Computed values

When Al on Ga's site near the interface of amorphous Al2O3 on amorphous InGaZnO4 (6.3 Å into the amorphous InGaZnO4 from interface 1, at a site bonded to 4 O) is calculated with DFT (r2SCAN) (remark: one site in one model; shallow levels aren't counted), the stable defect charge from VBM to CBM of amorphous InGaZnO4 is 0.00 e.
When O-deficient site (V_O) with 2 H added, close to the a-HfO2/a-InGaZnO4 interface (within non-crystalline InGaZnO4, 2.0 Å from interface no. 2) is calculated with DFT (r2SCAN) (remark: one site in one model; shallow levels aren't counted; the passivant doesn't stay bonded at the defect), the stable defect charge from VBM to CBM of amorphous InGaZnO4 is 4 e.
We ran HISS on Ge_Si near the a-SiO2/a-InGaZnO4 interface (distance to interface 2 = 2.4 Å, in a-SiO2, O coordination number 4) (remark: one site in one model; shallow levels aren't counted) and found that its stable defect charge from VBM to CBM of amorphous InGaZnO4 is 0.00 e.